Simulation summary

1. InP(100)-(2×2), ending in P dimers with one H each, recoil ejection of H from the surface, kick along the outward normal to the H atom, which has 1 H-P bond to the surface and is outermost, 1.39 nm² cell at 0 K: DFT (r2SCAN) length of its H-P bond to the surface (before the kick) 1.41 Å, Bader charge of the kicked H (before the kick) -0.42 e, mean Bader charge of the P bonded to it (before the kick) 0.05 e